DFT results

| Compound | Space group | Case | Theory | Remark | Result | experimental value |
|---|---|---|---|---|---|---|
| Ti5In2Sb | I4/mmm | - | HSE | - | calculated band-gap energy 0.00 eV | - |
| Zr4GaSb | P4/mcc | neutral H at an interstitial site, 24-atom cell, from the pure elements | HSE | doubtful: it includes the strain energy of another functional's geometry | defect formation enthalpy ΔHf -0.86 eV | - |
| MgIrP | Pnma | neutral H at an interstitial site, 24-atom cell, from the pure elements | PET-OMat-S (machine-learned potential) | - | defect formation enthalpy ΔHf 0.67 eV | - |
| LiAlP2S6 | C2/c | freestanding sheet, 1 layer | r²SCAN | - | IP 6.78 eV | - |
| Sr3CoC3N3 | P6_3/m | (0001) surface, 10.7 Å film | HSE | - | surface formation energy 0.64 J m⁻² | - |
| Cu2SiS3 | Cmc2_1 | (110) surface, 10.9 Å film | r2SCAN+D4 | - | IP 5.39 eV | - |
| NiSnBi | R-3m | (11-20) surface, 6.4 Å film | DFT-LDA | - | work function φ 4.57 eV | - |
| SrMgIrGe2 | I-4m2 | Si atom occupying a Ge lattice site, 1 in 10 | HISS | - | N(E) within ~0.4 eV of EF 0.428 states/eV per atom | - |
| CoPt3 | Pm-3m | - | HSEsol | - | N(E) within ~0.4 eV of EF 0.549 states/eV per atom; near-EF spin polarization -1.06 %; maximum site-projected spin moment 2.465 μB | ordered moment = 1.64 μB (L1_2 ordered, for Co, bulk, chemically ordered, polarized neutron scattering) |
| HfTi2Al4 | I4/mmm | (101) surface, 8.3 Å film | DFT-LDA | - | N(E) within ~0.2 eV of EF 0.880 states/eV per atom | - |
| CuGaGe | F-43m | (110) surface, 4.1 Å film | GGA-PBEsol | - | surface formation energy 0.94 J m⁻² | - |
| AuAsTe | P-1 | (001) surface, 12.1 Å film | HSE | - | N(E) within ~0.2 eV of EF 0.326 states/eV per atom | - |
| Mn2Ge | - | (10-10)-oriented film, about 14 Å thick, with Ni for the outermost Mn | DFT-LDA | - | N(E) within ~0.2 eV of EF 1.018 states/eV per atom; near-EF spin polarization -7.12 %; maximum site-projected spin moment 2.227 μB | - |
| Mg5Pd | P4/mmm | (110) surface, 9.1 Å film | r²SCAN | - | work function φ 3.79 eV | - |
| WAs2 (tungsten diarsenide) | C2/m | Li atom occupying a W lattice site, 1 in 12 | r²SCAN | - | substitutional energy -0.54 eV | - |
| ordered Mg0.5Zn0.5Ag | Fm-3m | (110) surface, 4.5 Å film | r2SCAN+SOC | doubtful: it includes the strain energy of another functional's geometry | surface formation energy 0.89 J m⁻² | - |
| Sr3RuSb2O6 | P-3m1 | - | HSE | - | N(E) within ~0.4 eV of EF 0.211 states/eV per atom | - |
| Mg3Cd2HgS6 | Cm | Cu atom occupying a Cd lattice site (site 2 of 2), 1 in 6 | r2SCAN+D4 | - | total spin magnetic moment of the cell 1 μB; maximum site-projected spin moment 0.450 μB | - |
| La3FeAl3Si2 | P-62m | (10-10) surface, 6.1 Å film | GGA-PBEsol | - | magnetization M 0.14 Bohr magnetons per atom | - |
| ordered Sn0.75Ge0.25O2 | C222 | neutral Sn monovacancy (site 1 of 2), 36-atom cell, from the pure elements | GGA-PBEsol | - | defect formation enthalpy ΔHf 11.52 eV | - |
| SrVO2H | P4/mmm | Mn atom occupying a vanadium lattice site, 1 in 8 | r2SCAN-L | doubtful: it includes the strain energy of another functional's geometry | substitutional energy 1.19 eV | - |
| CuAl7 | Cm | - | r²SCAN | - | a 5.554 Å; unit-cell parameter b 18.26 Å; cell length c 2.804 Å | - |
| KAs4O6Br | P6/mmm | neutral native Br interstitial, 36-atom cell | HSE | - | calculated widest DOS gap near the Fermi level EF 2.627 eV; calculated energy gap between occupied and unoccupied states 1.505 eV; total spin magnetic moment of the cell 1 μB; maximum site-projected spin moment 0.396 μB | - |
| RuGeSi | P4/nmm | - | WC | - | N(E) within ~0.2 eV of EF 0.282 states/eV per atom | - |
| LuBiO3 | R3c | (11-20) surface, 8.8 Å film | BEEF-vdW | doubtful: it includes the strain energy of another functional's geometry | surface formation energy 0.99 J m⁻² | - |
| Mn8Si | I4/mmm | (110) surface, 15.6 Å film | SevenNet-l3i5 (machine-learned potential) | - | surface formation energy 2.83 J m⁻² | - |
| W2ReO9 | Cmmm | Nb atom occupying a W lattice site, 1 in 4 | GGA-PBEsol | - | N(E) within ~0.4 eV of EF 0.082 states/eV per atom | - |
| Sc2MnPt9 | P4/mmm | neutral Mn-on-Pt antisite (site 1 of 4), 24-atom cell | r²SCAN | - | mean outward NN displacement Δr around the defect -0.018 Å; largest host-atom relaxation distance 0.035 Å | - |
| ordered GaP0.625Sb0.375 | Pm | neutral P antisite on the Ga site (site 7 of 8), 32-atom cell | r²SCAN | - | mean outward NN displacement Δr around the defect 0.092 Å; largest host-atom relaxation distance 0.276 Å | - |
| Ta4NiP | P4/mcc | (101) surface, 7.6 Å film | r2SCAN+rVV10 | - | surface formation energy 2.97 J m⁻² | - |
| Pt7PdGe3Si5 | Pm | neutral Pt vacancy (next to 1 Ge, 4 Pt and 5 Si), 32-atom cell | vdW-DF3-opt1 | - | N(E) within ~0.4 eV of EF 0.273 states/eV per atom | - |
| LuPO4 | I41/a | (001) surface, 13.7 Å film | WC | doubtful: it includes the strain energy of another functional's geometry | surface formation energy 0.93 J m⁻² | - |